DFT results

Crystal, Space group, Theory, Result
Ni5MnO4(BO3)2, Pmc21, r²SCAN+U, nearest neighbours (B–O) 1.37 Å; nearest neighbours (Mn–O) 1.92 Å; nearest neighbours (Ni–O) 1.93 Å
Na2ScSbSe4, P2/m, r²SCAN+rVV10, electron effective mass 0.83 electron masses
RbSrInO3, Cmcm, DFT (r2SCAN), nearest neighbours (In–O) 2.05 Å; nearest neighbours (Sr–O) 2.34 Å; nearest neighbours (Rb–O) 3.03 Å
Rb2NaGaO3, C2/m, r²SCAN shifted to the HSE06 gap, refractive index at 589 nm (at 19° from a) 1.70; refractive index at 589 nm (along b) 1.73; refractive index at 589 nm (at 36° from c) 1.73
Ca3V2O3S4, P63, DFT (r2SCAN), effective density of valence states at 300 K 3.9e+20 per cm³; distance to the next valence band of its spin 0.00 eV; distance to the valence top of the other spin 0.82 eV
Ag5(AsO4)F2, Amm2, DFT (r2SCAN), formation energy -0.87 eV per atom
Nb2FeIr5, Amm2, DFT (r2SCAN), "electrons per atom (filled shells, Nb 4d) 4.2; band centre from the Fermi level (filled shells, Nb 4d) -3.30 eV; electrons per atom (filled shells, Fe 3d) 6.6; band centre from the Fermi level (filled shells, Fe 3d) -2.90 eV; electrons per atom (filled shells, Ir 5d) 7.9; band centre from the Fermi level (filled shells, Ir 5d) -3.53 eV"
La3NpO4Cl4, P4mm, DFT (r2SCAN), nearest neighbours (Np–O) 2.37 Å; nearest neighbours (La–O) 2.38 Å; nearest neighbours (Np–Cl) 3.09 Å; nearest neighbours (La–Cl) 3.15 Å
Ta2MnAl3, P63/mmc, DFT (r2SCAN), states at the Fermi level per eV per atom of its element (Ta 5d) 0.63; states at the Fermi level per eV per atom of its element (Mn 3d) 0.86; states at the Fermi level per eV per atom of its element (Al 3p) 0.13
HgTiI3, P-6c2, r²SCAN+U+rVV10, electron mass (in the ab plane) 5.8 m_e; electron mass (along c) 2.0 m_e
Sr2Ga2Al, C2/m, DFT (r2SCAN), states at the Fermi level per eV per atom of its element (Sr 4d) 0.41; states at the Fermi level per eV per atom of its element (Ga 4s) 0.026; states at the Fermi level per eV per atom of its element (Ga 4p) 0.59; states at the Fermi level per eV per atom of its element (Al 3p) 0.20
HgV2Cl4, C2/m, r²SCAN+U+rVV10, energy above hull 82 meV/atom; density 3.75 g/cm³; formation energy with spin-orbit coupling -1.295 eV/atom
Mg3Ir4Ge4, Immm, DFT (r2SCAN), "electrons per atom (filled shells, Ir 5d) 8.3; band centre from the Fermi level (filled shells, Ir 5d) -2.99 eV; electrons per atom (filled shells, Ge 4s) 1.5; band centre from the Fermi level (filled shells, Ge 4s) -9.13 eV; electrons per atom (filled shells, Ge 4p) 2.8; band centre from the Fermi level (filled shells, Ge 4p) -4.26 eV"
Zr4Nb2C3Bi3, C2/c, DFT (r2SCAN), states at Fermi level with spin-orbit coupling 0.52 per eV per atom
PdCu6Au, P4/mmm, DFT (r2SCAN), mean Bader charge (Pd) -0.40 e; mean Bader charge (Cu) 0.16 e; mean Bader charge (Au) -0.57 e
C16H14N4S2, Pc, r²SCAN+rVV10 shifted to the HSE06 gap, onset of direct absorption at 1 per μm 4.24 eV; computed onset above band gap 0.30 eV; onset of direct absorption at 10 per μm 4.56 eV; direct absorption at 589 nm 0.00 per μm; efficiency of an ideal solar cell 0.5 μm thick by direct absorption 0.0 %
Fr3PaF8, I4/mmm, DFT (r2SCAN), hole mass (in the ab plane) 18 m_e
Cs2Dy2NpS6, C2/m, r²SCAN+rVV10, "electrons per atom (filled shells, Cs 5p) 6.0; band centre from the valence band top (filled shells, Cs 5p) -8.12 eV; electrons per atom (filled shells, Dy 5d) 1.8; electrons per atom (filled shells, Np 6d) 2.3; electrons per atom (filled shells, Np 5f) 3.9; band centre from the valence band top (filled shells, Np 5f) -0.54 eV"
RbSrCrCl6, P-31c, r²SCAN+U+rVV10, energy above hull 76 meV/atom; density 2.63 g/cm³
Pd14ZnAs, Amm2, DFT (r2SCAN), formation energy -0.13 eV per atom
Mg7NiO8, P4/mmm, hybrid DFT (HSE06), computed band gap 5.33 eV
TaNb2Mo2, Cmcm, DFT (r2SCAN), absorption of a small sphere in water (400 to 700 nm) 12 μm²/μm³; absorption of a small sphere in water (700 to 1350 nm) 4.2 μm²/μm³
LaInS2, R3m, r²SCAN+rVV10 shifted to the HSE06 gap, computed onset above band gap 0.66 eV; onset of direct absorption at 10 per μm 2.68 eV; direct absorption at 589 nm 0.00 per μm; efficiency of an ideal solar cell 0.5 μm thick by direct absorption 7.4 %
Mg14ZrNi, P-6m2, DFT (r2SCAN), volume 21.2 Å³ per atom